Relaxed structures from a DFT study of the gas-phase ligand exchange W((CH3)3CN)2(N(CH3)2)2 + SiH2Cl2 → W((CH3)3CN)2(N(CH3)2)Cl + SiH2ClN(CH3)2

They can include metastable forms and fragments. Learned potentials proposed many of the starting structures.

A free molecule (10 C, 1 Cl, 24 H, 3 N and 1 W atoms, singlet), relaxed in ωB97X-D3(BJ):
39
pbc="F F F"
W 0.86 -1.175 -0.013
C -2.564 -2.026 2.06
H -2.817 -2.744 1.264
H -3.49 -1.755 2.592
H -1.884 -2.524 2.768
C -1.894 -0.78 1.464
C -1.522 0.207 2.578
H -0.823 -0.264 3.286
H -1.034 1.097 2.155
H -2.419 0.528 3.132
C -2.821 -0.113 0.439
H -2.332 0.766 -0.007
H -3.065 -0.817 -0.372
H -3.761 0.21 0.915
N -0.693 -1.201 0.782
C 2.791 2.28 -1.058
H 2.494 2.026 -2.087
H 3.733 1.758 -0.831
H 2.97 3.366 -1.006
C 1.696 1.862 -0.065
C 0.372 2.554 -0.412
H 0.482 3.65 -0.37
H -0.414 2.254 0.296
H 0.047 2.273 -1.426
C 2.121 2.197 1.371
H 3.053 1.669 1.626
H 1.343 1.883 2.083
H 2.287 3.28 1.485
N 1.521 0.432 -0.167
C 1.317 -1.356 -2.97
H 0.656 -0.782 -3.646
H 2.143 -0.706 -2.653
H 1.74 -2.202 -3.54
N 0.578 -1.842 -1.814
C -0.534 -2.706 -2.185
H -1.245 -2.17 -2.842
H -1.071 -3.046 -1.291
H -0.166 -3.594 -2.73
Cl 2.345 -2.492 1.188
